Calculated properties

scandium gold germanide (ScAuGe) in F-43m, No. 216 was studied in DFT (r2SCAN), where its maximum longitudinal piezoelectric stress coefficient equals 0.60 C/m2, its highest longitudinal piezoelectric charge constant d equals 4.8 pC/N, its largest piezoelectric shear constant d equals 8.4 pC/N, its magnitude of the hydrostatic piezoelectric coefficient d_h equals 0.0 pC/N, its max. longitudinal piezo voltage constant g equals 25.9 mV m/N and its largest squared electromechanical coupling coefficient for thickness vibration equals 1.0 %. Within DFT (r2SCAN), Cd4Be3Si3O12Se in P-43n is found to have a frequency of the strongest IR mode of 915 1/cm, an infrared intensity I_IR of the strongest IR-active phonon of 4481 km/mol, a total infrared absorption intensity of 16090 km/mol and an ω_LO,max of 1011 1/cm.